gas-phase dissociative electron attachment e⁻ + AsH2(OiPr) → AsH(OiPr) + H⁻
functional: r2SCAN-D4//ωB97X-D3(BJ)
remark: not checked against measurements
0 K thermochemical threshold energy: 2.15 eV

a-Al₂O₃/a-In₃GaZn₂O₈ stack, interstitial H (charge +1; 1.2 Å into the amorphous Al2O3 from the interface; nearest its centre are H at 0.0 Å, O at 1.0 Å and O at 2.2 Å) in a stack
functional: PBEsol on HSE06 geometries
remark: atoms' shifts narrowly missed their lab check; one small model of the interface; includes a wider rearrangement of the stack
defect-induced initial-state Al 2p CLS of a single atom at 3.0 Å from the centre of the defect: -0.06 eV
defect-induced initial-state O 1s CLS of a single atom at 3.0 Å from the centre of the defect: -0.11 eV
defect-induced initial-state Al 2p CLS of a single atom at 3.1 Å from the centre of the defect: 0.13 eV
defect-induced initial-state O 1s CLS of a single atom at 3.1 Å from the centre of the defect: 0.16 eV
defect-induced initial-state In 3d CLS of a single atom at 3.1 Å from the centre of the defect: 0.35 eV
defect-induced initial-state O 1s CLS of a single atom at 3.2 Å from the centre of the defect: 0.22 eV

Rh (space group Fm3̄m, no. 225), intrinsic stacking fault (ISF) on (111), normal strain of −3% across the plane (negative = compressive), σ⊥ held at the resulting value and its work included
functional: DFT-r2SCAN
remark: not checked against measurements
planar fault energy: 239 mJ/m²

clean (101)-oriented anatase-type TiO₂ surface, surface Ti atom (bonded to 5 O, and to Cl of the adsorbate; 0.5 Å below the adsorbate-free surface's top heavy atom; one of 3 alike) beside the adsorbed product of the step HfCl3* → HfCl2* + Cl* (earlier: HfCl4 dissociates at its bond to Cl), at a coverage of 0.86/nm²
functional: HSE06 ΔSCF on r2SCAN+rVV10 geometries
remark: its lab check passed, but had no case like this; its calibration, in a metal, may not carry over; the product may have lower forms; less sure for a transition metal in a compound
Ti 2p3/2 core-electron binding energy (CEBE) from the adsorbate-free substrate's vacuum level on a scale anchored to one measured line: 463.33 eV

wurtzite BeO, nitrogen replacing oxygen (N_O), charge state -1
functional: DFT-r2SCAN
nearest-neighbor N–Be distance (3 Be atoms): 1.59 angstrom
force constant k of the N–Be stretch (3 nearest Be atoms): 12.6 eV/Å²
distance between N and its 4th closest Be neighbour: 1.60 angstrom
spring constant along the line from nitrogen to the 4th closest beryllium atom: 11.7 eV/Å²

one platinum atom incorporated on the iridium sublattice of IrAl at 4.4 Å below the Al/Ir-terminated (110) face
functional: RPBE on rescaled rev-vdW-DF2 geometries
remark: the same calculation in rev-vdW-DF2 missed its lab check on pure metals
formation energy of substitutional Pt on the Ir site (referenced to the elemental solids): 0.19 eV

GaN, hydrogen–iron defect pair (Hᵢ–Fe_Ga), charge 0, Cs symmetry, local vibrational mode: the highest of 4, mainly a stretch of N-H
functional: HSE06 at r2SCAN's lattice
ω_harm: 3395 cm⁻¹

inverse spinel O₄SnZn₂ (space group P4₁22, no. 91), interstitial potassium (Kᵢ)
functional: DFT-r2SCAN
QTAIM charge of the K atom with the defect in the +1 charge state: 0.76 e

Si₂Ti (space group Fddd, no. 70), (113) face, outer planes as cut: Si/Ti/Ti/Si at depths of 0.0/0.2/0.8/1.0 Å, axes: 4.8 × 8.3 × 8.5 Å
functional: optB88-vdW//rev-vdW-DF2
remark: not checked against measurements; in this method the crystal is unstable against its neighbouring phases; the surface reconstructs far from this termination
surface energy per unit area (at mid-range chemical potentials): 2.27 J/m2

amorphous 2:2:1 indium-gallium-zinc oxide, O atom (bonded to 3 In and 1 Zn; 2.90 Å from the defect) at interstitial H (charge -1; as a hydroxyl; nearest metals Zn at 2.5 Å, In at 2.7 Å, Zn at 2.7 Å, In at 3.0 Å and Ga at 3.1 Å)
functional: HSE06 on r2SCAN geometries
remark: such values missed their lab check; a learned potential made the glass; metals trap two of the electrons, and in HSE06 such forms are almost never as stable as charge +1
C_Q (e²qQ/h) of ¹⁷O: 1.84 MHz

amorphous Al2O3 between Mo(110) electrodes, O atom (bonded to 1 Al at 1.81 Å and 3 Mo at 2.09 to 2.15 Å; 1.3 Å outside the electrode's outer plane) in a stack
functional: LAK ΔSCF on r2SCAN geometries
remark: atoms' shifts narrowly missed their lab check; one small model of the interface; the stack has a lower, rebuilt form; the shift's zero is unsure by a few tenths of an eV
O 1s binding energy shift relative to the average in amorphous Al₂O₃ at 3 to 5.5 Å from the metal: -0.51 eV

otherwise clean Si(001)-2×1, with its top two layers of Ge, reaction H* + H* → H2(g) (recombinative desorption) at neighbouring atoms of two dimers in one row (Ge-H and Ge-H), 2.36 nm² supercell
functional: rev-vdW-DF2//r2SCAN+rVV10
remark: r2SCAN+rVV10 missed its lab check on barriers; the reference surface relaxed to a lower form
Ea: 1.18 eV
reverse barrier from the adsorbed products: 0.67 eV

gas-phase reaction Y(NiPr2)3 → YH(NiPr2)2 + iPrN=CMe2
functional: PBE0-D3(BJ)
remark: not checked against measurements
enthalpy change of the reaction at 298 K: 184.6 kJ/mol
reaction entropy at 298 K and 1 bar: 223 J/(mol K)

AlN(0001) with every outermost Al atom capped, 75% by NH₂ and 25% by NH₃, reaction N-H* + HfCp2Cl2 → N-Hf(C5H5)2Cl* + HCl (HfCp2Cl2 = dichlorobis(cyclopentadienyl)hafnium), 1.00 nm² slab cell, gas phase at 10 Pa
functional: transition-state theory on optB88-vdW//r2SCAN+rVV10
remark: r2SCAN+rVV10 missed its lab check on sticking probabilities; a higher saddle may lie on the way; an upper limit; crowded by its periodic images; the polar slab has an unscreened field
log10 of the site-normalized net reaction rate in s⁻¹ at 150 °C, with competing channels neglected: -13.3
log10 of the site-normalized net reaction rate in s⁻¹ at 250 °C, with competing channels neglected: -10.6
log10 of the site-normalized net reaction rate in s⁻¹ at 350 °C, with competing channels neglected: -8.9
log10 of the site-normalized net reaction rate in s⁻¹ at 450 °C, with competing channels neglected: -7.7

Ti atom inserted into amorphous TiN, inserted into the largest voids, then relaxed, average over sites
functional: RPBE on r2SCAN geometries
remark: the same calculation in r2SCAN missed its lab check; a learned potential made the glass; single hops understate the barrier to diffusion
minimum single-hop barrier: 1.74 eV
solution energy at the saddle point of the lowest-barrier hop, relative to bulk Ti: 0.98 eV

m-HfO₂ (111) slab in vacuum (P21/c, 2 cation layers), pristine surface
functional: one-shot HSE06 on r2SCAN+rVV10 orbitals and geometries
remark: this method missed its lab check; the k-mesh can miss a band edge
ionization energy from the bulk VBM averaged over both surfaces: 8.08 eV

originally adsorbate-free Ge(100) with buckled dimer rows in p(2×2) order, with 1.6 HBr nm⁻² added by adsorption, 1.28 nm² supercell
functional: r2SCAN+rVV10
average Bader charge on added H atoms coordinated to 1 Ge: -0.29 e
mean length of the H-Ge bonds formed by added H with Ge coordination number 1: 1.535 angstrom

magnesium on the gallium site with added hydrogen near the interface of a-Al₂O₃ on a-InGaZnO₄, at a depth of 2.3 Å in amorphous InGaZnO₄ from interface 1
functional: DFT-HSE06
remark: one site in one model; includes a wider rearrangement of the stack; this method missed its lab check
thermodynamic charge-state transition energy (+2/0) measured from the valence band top of amorphous InGaZnO₄: 1.29 eV

amorphous 1:3:2 indium-gallium-zinc oxide, Ga atom (bonded to 4 O; 3.09 Å from the defect) at interstitial H (charge -1; as H on metal; nearest metals Zn at 1.6 Å, In at 2.1 Å, Ga at 2.4 Å, Ga at 3.1 Å and Ga at 3.2 Å)
functional: DFT-r2SCAN
remark: such values missed their lab check; a learned potential made the glass; usually not the lowest form at this charge; includes a lasting rearrangement of the glass
quadrupole interaction constant C_Q of the ⁷¹Ga nucleus: 12.6 MHz
ηQ: 0.10

α-cristobalite SiO₂(101) slab terminated by 4.9 single Si–OH groups per nm² of surface, etch step (*O)3SiF + MeOH(g) → (*O)2SiF(OCH3) + *OH (MeOH breaking the Si-O back bond), cell area 1.63 nm²
functional: transition-state theory on rev-vdW-DF2//r2SCAN+rVV10
remark: r2SCAN+rVV10 missed its lab check on barriers; a higher saddle may lie on the way
log10 of the reaction rate per free site in s⁻¹ from the gas phase at 1 Torr and 250 °C: -6.0
log10 of the reaction rate per free site in s⁻¹ from the gas phase at 1 Torr and 600 °C: -2.8
common logarithm of the rate coefficient in s⁻¹ for crossing the barrier from the adsorbed state at 25 °C: -11.8
common logarithm of the rate coefficient in s⁻¹ for crossing the barrier from the adsorbed state at 250 °C: -1.5
common logarithm of the rate coefficient in s⁻¹ for crossing the barrier from the adsorbed state at 600 °C: 3.9

the (305)[010] symmetric tilt grain boundary in C11b MoSi2
functional: DFT-r2SCAN
remark: a lower structure may exist
radius of the largest empty sphere, measured to the nearest atom center: 2.14 angstrom

two-atom system of uncharged C and Mn in free space, pair potential normalized to the Coulomb repulsion of the bare nuclei, lowest electronic state obtained
functional: scalar-relativistic r2SCAN
remark: not checked against measurements
ratio of the interatomic potential to the unscreened nuclear Coulomb repulsion at 0.35 Å: 0.143
ratio of the interatomic potential to the unscreened nuclear Coulomb repulsion at 0.4 Å: 0.117
ratio of the interatomic potential to the unscreened nuclear Coulomb repulsion at 0.45 Å: 0.0967
ratio of the interatomic potential to the unscreened nuclear Coulomb repulsion at 0.5 Å: 0.0789
ratio of the interatomic potential to the unscreened nuclear Coulomb repulsion at 0.6 Å: 0.0507
ratio of the interatomic potential to the unscreened nuclear Coulomb repulsion at 0.7 Å: 0.0319

gaseous SiEt(NMe2)3
functional: PBE0-D3(BJ)
dipole moment μ: 0.34 D
HOMO energy, E_HOMO: -5.72 eV
calculated HOMO–LUMO gap: 5.47 eV
zero-point vibrational energy (ZPVE): 827.1 kJ/mol
standard absolute molar entropy, 298 K: 554 J/(mol K)
ω of the strongest IR band (harmonic): 1021 cm⁻¹

clean (111) surface of copper, reaction MoCl5 → MoCl4* + Cl* at a full inhibitor layer of butanethiol (bound by BuSH → C4H9S* + ½ H2; 6.1 per nm²), less one molecule per cell,, 1.48 nm² slab cell, gas phase at 10 Pa
functional: transition-state theory on optB88-vdW//r2SCAN+rVV10
remark: not checked against measurements; each molecule is taken to wait as the bound ion; from a constrained structure, not a true saddle; includes a rearrangement of the surface; the adsorbed precursor is ionized, so this holds only at about one per cell; the inhibitors move aside, over an unknown barrier; the product can fall back, so it assumes a further step that takes 1 s; the top may be a constrained point on the way into the layer; with estimated vibrations
log10 of the site-normalized net reaction rate in s⁻¹ at 250 °C, with competing channels neglected: 0.0
log10 of the site-normalized net reaction rate in s⁻¹ at 400 °C, with competing channels neglected: -1.6
log10 of the site-normalized net reaction rate in s⁻¹ at 550 °C, with competing channels neglected: -3.7